DFT results

compound, space group, system, theory, remark, result
tetragonal PdAuIn4, No. 123, "neutral B_i defect, 24-atom cell, from the pure elements", DFT (LDA), doubtful: it includes the strain energy of another functional's geometry, defect formation energy 2.40 eV
orthorhombic cadmium diphosphide, No. 33, "W_Cd defect, 1 in 8", hybrid DFT (HSE06), doubtful: it includes the strain energy of another functional's geometry, ΔE_sub 3.10 eV
tetragonal Mg2NbIn, No. 123, "neutral Mg_In defect, 32-atom cell", HISS, -, electronic DOS in a window of about ±0.4 eV centered on the Fermi energy 0.300 states/eV per atom
ZrSHCl, R3m, "sheet, 2 layers", DFT (PBEsol), -, harmonic mean of the directional hole effective masses 0.592 mₑ
Nb2AgF12, -, "O_F defect (site 3 of 6) in a sheet, 1 in 24", DFT (r2SCAN), doubtful, E_vac − EF 8.48 eV
Ga5P2As2Sb, C2, -, MACE-MPA-0+D3(BJ) (machine-learned potential), -, ΔEf -0.31 eV per atom
monoclinic MgCd2Zn3O6, No. 6, "Cu_Cd defect (site 1 of 2), 1 in 4", DFT (LDA), doubtful: it includes the strain energy of another functional's geometry, ΔE_sub 1.35 eV
rhombohedral Mg2SbAsSe6, No. 146, -, r2SCAN+D3(BJ), -, mean atomic volume 25.5 Å3/atom